Calculated properties

α-cristobalite SiO2(101) with 4.9 single silanols per nm², C atom (in C2H5Zn; bonded to 3 H and C) of the adsorbed product of the step O-SiMe3* + ZnEt2 → O-ZnEt* + SiMe3Et (earlier: SiMe3(NMe2) binds at O-H and loses NMe2 as HNMe2), coverage 0.61 per nm² by r2SCAN+rVV10 (remark: the product may have lower forms) → d_C-H 1.09 Å, bond distance R(C–C) 1.53 Å, height relative to the topmost heavy atom of the surface before adsorption 1.4 Å
beta-Si3N4, Pt in an interstitial position (Pt_i), defect charge of -2 by DFT (r2SCAN) (remark: such values missed their lab check; the frozen core may make Si's shifts 10 to 20% too large) → mean initial-state Si 2p binding energy shift of 3 atoms at 2.5 Å from the defect centre, relative to the pristine crystal -0.93 eV, mean initial-state Si 2p binding energy shift of 3 atoms at 3.1 Å from the defect centre, relative to the pristine crystal -0.84 eV
Ga–O bond cleavage in Ga(OH)2(H2O)-OGa(OH)2(H2O) (a cluster model of Ga2O3) by aqueous NH2OH attacking through its O atom, 3 additional explicit water molecules, 1 M etchant, pathway in which the metal first binds the incoming group by LC-ωPBE-D3(BJ)/SMD//B3LYP-D4 (remark: this method missed its lab check; the change with temperature is unreliable; the metal has fewer neighbors than in many solids, so may react far more easily than its film; the metal may hold too few waters; ωB97M-V's barriers on metals are below measured ones; forms with a further bridge, which can be much lower, were left out) → log10 of the per-bond transition state theory rate in s⁻¹ at 80 °C in 1 M etchant 7.3
the aqueous cleavage of the Si-Ge bond of SiH(GeH3)(SiH3)-GeH3 (a cluster model of SiGe) by F⁻, 3 further explicit waters, etchant at 1 mol/L, associative path by ωB97M-V/C-PCM//B3LYP-D4 (remark: this method missed its lab check) → complexation free energy at 25 °C (reactant complex minus separated reactants) 45.1 kJ mol⁻¹, Gibbs free energy of the first transition state (Si-F bond formation) relative to the separated reactants at 25 °C 47.7 kJ mol⁻¹, free energy of intermediate 1 (adduct) at 25 °C with respect to the separated reactants 42.7 kJ mol⁻¹, ΔG of the second intermediate vs. separated reactants (bond broken, new group bound to the center, 25 °C) 68.5 kJ mol⁻¹, Gibbs free energy of TS3 (Si–O bond formation with H transfer) relative to the separated reactants at 25 °C 85.6 kJ mol⁻¹, free energy of the product complex with respect to the isolated reactants at 25 °C -14.5 kJ mol⁻¹
AlMe3 adsorbed on a free monolayer of MoSe2, undissociated, 0.66 molecules/nm² by ωB97M-V//r2SCAN+rVV10 (remark: not checked against measurements; counts from the monomer, though the vapour can be largely dimers) → adsorption energy (negative if bound) -0.63 eV
a-InGaZnO4 obtained at a quenching rate of 270 K ps⁻¹, O atom (bonded to 1 In, 1 Ga and 1 Zn at 1.83 to 2.10 Å), melt-quench model no. 1, without defects by r2SCAN with semicore states (remark: such values missed their lab check; a learned potential made the glass; the sign means little, as η is near 1) → oxygen-17 quadrupolar coupling C_Q -2.41 MHz
T-phase (P42/nmc) HfO2 (101) film with 6 layers of metal ions and vacuum on both sides, indexed using lattice constants 3.6 × 3.6 × 5.2 Å, uncoated, 1 V_O and 1 Hf-site Ba per lateral cell of 45 Å², dopants confined to the outermost cation plane by r2SCAN+rVV10 (remark: not checked against measurements; the doped film is only metastable; the k-mesh can miss a band edge) → ionisation potential of the dopant-side surface 5.59 eV, ionization energy at the surface far from the dopants 6.86 eV, EA (surface nearest the dopants) 1.10 eV, χ (surface far from the dopants) 2.37 eV, calculated energy band gap (counting any surface states) 4.5 eV
Si(111), with one H on each top Si atom, reaction Si-H* + Hf(NEtMe)4 → Si-Hf(NEtMe)3* + HNEtMe (ligand exchange on a hydrogen-ended surface), in-plane supercell area 1.15 nm² by r2SCAN+rVV10 (remark: crowded by its periodic images) → zero-point correction to E_a from the adsorbed state -0.04 eV, ZPE correction to the transition state energy, referenced to the separated reactants -0.03 eV
W [Im-3m], migration of a substitutional Pd impurity atom into a neighboring V_W, jump vector (0.5, 0.5, 0.5) in fractional coordinates, jump length 2.74 Å by LAK + a wind-force scattering model (remark: the same calculation in r2SCAN missed its lab check; its sign is often wrong in transition metals) → wind effective charge–resistivity product K for current along the hop direction (negative if the atom is pushed with the electrons) -349 uOhm cm
gaseous Ir(Me-amd)2, name: bis(N,N'-dimethylacetamidinato)iridium by PBE0-D3(BJ)//ωB97X-D3(BJ) (remark: not checked against measurements; a ground state's spin is unsure) → IP_ad 5.78 eV
amorphous SiO2 network averaging 1/6 OH group per Si atom (model stoichiometry Si36O75H6), reaction Si-OH + H2 → Si-H + H2O of one molecule with one Si-OH bond, for cleavage of one 1.6 Å bond chosen for its low final-state energy, with attack on Si bound to 4 O and the leaving-group O joining 1 H and 1 Si at 118° by transition-state theory on r2SCAN+rVV10 (remark: not checked against measurements; the glass is a bond-switching model; the highest of 2 saddles; no tunnelling or back reaction) → log10 of the pre-exponential factor in s⁻¹ at 25 °C, including the zero-point contribution 8.4, decadic logarithm of the rate coefficient in s⁻¹ for a molecule in the site neighbouring the bond at 400 °C -10.1, log10(r/s⁻¹) for the per-bond rate r at 400 °C and an equilibrium gas pressure of 1 bar -12.0, log10 of the pre-exponential factor in s⁻¹ at 400 °C, including the zero-point contribution 8.5, decadic logarithm of the rate coefficient in s⁻¹ for a molecule in the site neighbouring the bond at 900 °C -2.3, log10(r/s⁻¹) for the per-bond rate r at 900 °C and an equilibrium gas pressure of 1 bar -4.2
TaP [I41md], freestanding [110]-oriented nanowire, 0.65 nm in diameter,, wire stoichiometry Ta5P5, 10 atoms in the 1D unit cell by RPBE on rescaled r2SCAN geometries (remark: not checked against measurements; partly reconstructed from the ideal cut) → formation energy per atom relative to the parent bulk crystal at 0 K 0.841 eV/atom, excess energy normalized by the nominal surface area at 0 K 1.38 J/m2
isolated slab with 5 metal-atom layers built from bulk P21/c Hf0.5Zr0.5O2 in the (-101) orientation, Hf and Zr alternating from plane to plane, clean and uncapped by r2SCAN on r2SCAN+rVV10 geometries (remark: not checked against measurements) → surface formation energy (mean of both faces) 1.5 J/m2, excess energy over the monoclinic bulk crystal (space group P21/c) 670.3 meV per cation, magnitude of the vacuum-level step across the film 0.05 eV
Ta2O5 glass, one H2 molecule, bottleneck of one cell, ring = 5 Ta + 5 O, d(bottleneck center–nearest atom) = 1.48 Å in the unperturbed host, guest–host d_min = 2.12 Å for H···O by r2SCAN on r2SCAN+rVV10 geometries (remark: not checked against measurements; a learned potential made the glass) → permeation barrier (highest point on the lowest-barrier path through the glass, relative to the free gas) 1.14 eV, energy barrier for diffusion along the easiest path through the glass (highest point minus lowest-energy site) 1.10 eV
interstitial chlorine in amorphous indium gallium zinc oxide (In:Ga:Zn = 2:1:2), at a site where it rests at charge -1 as a chloride ion, with Cl bonded to Zn at 2.62 Å, In at 2.62 Å, Zn at 2.83 Å, Zn at 2.83 Å, Fermi level at the conduction band minimum, against ½Cl2 by HSE06 (relaxed in HSE06) (remark: a learned potential made the glass; not checked against measurements; one site in one model) → energy of formation for charge state -1 -0.08 eV
gaseous Ru(CO)3(N2)⁻, doublet, anion of: tricarbonyl(dinitrogen)ruthenium by ωB97X-D3(BJ) → stockholder (Hirshfeld) charge on Ru 0.05 e, lowest Hirshfeld charge on any carbonyl ligand -0.30 e, max. signed Hirshfeld charge on one CO ligand -0.28 e, Hirshfeld charge on the dinitrogen ligand -0.17 e, Hirshfeld spin population on the Ru atom 0.35, lowest Hirshfeld ligand spin population ρ_s(CO) 0.11